Calculations on fluorine incorporated in place of oxygen in a low-density amorphous InGaZnO4 network (mass density 5.53 g/cm³) (Fermi level at the conduction band minimum, against ½F2 and ½O2) with r²SCAN (remark: a learned potential made the glass; not checked against measurements) yield a std. dev. of formation energy over sites, q = +1 of 0.37 eV.